We ran DD-RSH-CAM on interstitial Ru in MgZn3Se4 [P-43m] (an ordered alloy) (remark: a lower state may be missing; this method missed its lab check on levels) and found that its 300 K emission peak width (FWHM) for capture of a VBM hole by the 0 charge state is 0.32 eV.
When a Pt substitutional on Sc in cubic Sc$_{2}$O$_{3}$ [#206] (24d Wyckoff site with 6 oxygen neighbors, average site–O distance 2.12 Å) is calculated with HSE06 (remark: a charge may not be stable), the 300 K emission peak width (FWHM) for capture of a VBM hole by the -1 charge state is 0.65 eV.
We ran HSE06 on a B substitutional on Zn in cubic ZnS (remark: a charge may not be stable; this method missed its lab check on levels) and found that its 300 K emission peak width (FWHM) for capture of a VBM hole by the 0 charge state is 0.57 eV.
We ran DD-RSH-CAM on an Au substitutional on In in ordered In$_{0.25}$Al$_{0.75}$P [#215] (alloy with an ordered atomic arrangement) and found that its 300 K emission peak width (FWHM) for capture of a VBM hole by the -2 charge state is 0.27 eV.
We ran DD-RSH-CAM on interstitial Co in Mg3CdTe4 [P-43m] (an ordered alloy) (remark: a lower state may be missing; this method missed its lab check on levels) and found that its 300 K emission peak width (FWHM) for capture of a VBM hole by the +1 charge state is 0.32 eV.
We ran DD-RSH-CAM on a Li substitutional on In in ordered In$_{0.5}$Al$_{0.5}$P [#115] (remark: may be too deep) and found that its luminescence band width at room temperature for capture of an electron by the defect with charge -1 is 0.27 eV.
We ran HSE06 on a Pb substitutional on Ga in ordered Ga$_{0.5}$Al$_{0.5}$Sb [#115] (alloy with an ordered atomic arrangement) (remark: not converged with the cell's size; this method missed its lab check on levels) and found that its 300 K emission peak width (FWHM) for capture of a VBM hole by the 0 charge state is 0.21 eV.
We ran DD-RSH-CAM on a Gd substitutional on Ge in α-quartz GeO$_{2}$ [#152] (remark: this method missed its lab check on levels) and found that its luminescence band width at room temperature for capture of an electron by the defect with charge 0 is 0.81 eV.
When a Mo substitutional on Zr in zircon-type ZrSiO$_{4}$ is calculated with HSE06, the luminescence band width at room temperature for capture of an electron by the defect with charge +1 is 0.83 eV.
We ran HSE06 on a Nb substitutional on Pb in galena (PbS) (remark: this method missed its lab check on levels) and found that its 300 K emission peak width (FWHM) for capture of a VBM hole by the +2 charge state is 0.28 eV.